DFT results

| Formula | System | Theory | Remark | Segregation energy from a substitutional site in bulk Ir (negative if bound) [eV] |
|---|---|---|---|---|
| Mn at the fcc Ir Σ9 (221)[1-10] symmetric tilt GB | solute replacing Ir at 3.7 Å from the GB plane, coverage of 1 atom per 0.89 nm² | r²SCAN | this method missed its lab check | -0.15 |